Within vdW-DF-cx, Co9CuPd2 (Immm) (remark: doubtful: it includes the strain energy of another functional's geometry) is found to have an energy of formation of 0.11 eV/atom. Within PBEsol, Hf₂ZrRuN₄ (P6̄m2, hexagonal) is found to have an energy of formation of -1.07 eV/atom. Within AM05, PbSiS₄ (I4̄, tetragonal) (remark: doubtful: it includes the strain energy of another functional's geometry) is found to have an energy of formation of -0.29 eV/atom. NbPdS₂ (R3̄m, rhombohedral) was studied in PET-OMat-S (machine-learned potential), where its energy of formation equals -0.70 eV/atom. ordered K₀.₅Rb₀.₅TlO (Cm, monoclinic) was studied in MACE-MPA-0 (machine-learned potential), where its energy of formation equals -1.04 eV/atom. Within PET-OMat-S (machine-learned potential), BeSnPAs (Cc, monoclinic) is found to have an energy of formation of -0.22 eV/atom. Within HSE06, LuCuCd (P6₃/mmc, hexagonal) is found to have an energy of formation of -0.22 eV/atom. K₂YBiSe₄ (P2/m, monoclinic) was studied in r²SCAN, where its energy of formation equals -1.49 eV/atom. chromium trifluoride (R3̄c, rhombohedral) was studied in r²SCAN, where its energy of formation equals -3.10 eV/atom. In the lab, CrF3 (R-3c) shows a formation enthalpy of -277 kcal/mol, or -3 eV/atom (298 K). Within r²SCAN, BeZnTe₂ (Pmn2₁, orthorhombic) is found to have an energy of formation of -0.50 eV/atom. Within MACE-MPA-0 (machine-learned potential), Pd2CuZn6 (P-62m) is found to have an energy of formation of -0.26 eV/atom. Within r²SCAN, In2TeS (Pmn21) (remark: doubtful: it includes the strain energy of another functional's geometry) is found to have an energy of formation of -0.50 eV/atom. K₂Mg₂PBi (P4mm, tetragonal) was studied in PBEsol, where its energy of formation equals -0.54 eV/atom. Cd₃Zn₄S₇ (R3m, rhombohedral) was studied in HSE06, where its energy of formation equals -0.86 eV/atom. LaSbS₂F₂ (Pmn2₁, orthorhombic) was studied in SCAN+rVV10, where its energy of formation equals -2.39 eV/atom. Within r2SCAN+D3(BJ), CsKOsO₄ (I4̄, tetragonal) is found to have an energy of formation of -1.49 eV/atom. Zr2AuAg (Pmm2) was studied in r²SCAN, where its energy of formation equals -0.27 eV/atom. Cd3ZnS3Te (P3m1) was studied in PET-OMAD-S (machine-learned potential), where its energy of formation equals -0.54 eV/atom. Within MACE-MPA-0 (machine-learned potential), FeNi₅ (P6̄2m, hexagonal) is found to have an energy of formation of -0.04 eV/atom. Within HSE06, ScNi₂Si₂ (I4/mmm, tetragonal) (remark: doubtful: it includes the strain energy of another functional's geometry) is found to have an energy of formation of -0.83 eV/atom. NbAgCu₄ (F4̄3m, cubic) was studied in r2SCAN+SOC, where its energy of formation equals 0.10 eV/atom. ordered Mg₀.₂Cd₀.₈S₀.₄Se₀.₆ (R3m, rhombohedral) was studied in r2SCAN+D3(BJ)-ATM (remark: doubtful: it includes the strain energy of another functional's geometry), where its energy of formation equals -0.93 eV/atom. ordered Cd₀.₇₅Hg₀.₂₅S₀.₂₅Se₀.₇₅ (Pm, monoclinic) was studied in r2SCAN+rVV10, where its energy of formation equals -0.60 eV/atom. Within PET-OMat-S (machine-learned potential), TaAu₂Cu (P4/mmm, tetragonal) is found to have an energy of formation of -0.07 eV/atom.